Simulation summary

Crystal & System & Theory & Remark & Surface excess energy per unit area relative to the parent crystal and gaseous H$_2$O at 0 K, averaged over both sides [J/m^2] & Energy above the monoclinic bulk (space group P21/c), with H$_2$O referenced to the free molecule at 0 K [meV per cation] \\
\hline
unsupported (001) nanosheet comprising 6 cationic layers of orthorhombic Pca21-Hf$_{0.5}$Zr$_{0.5}$O$_2$ & polar axis c, Hf and Zr in alternate planes, with 3 H2O taken up on each face per 26 Å² cell, faces named by its polarization as cut & HSE06 on r2SCAN+rVV10 geometries & not checked against measurements; the film left that phase as it relaxed, and what it became depends on the search & -0.430 & -51.3 \\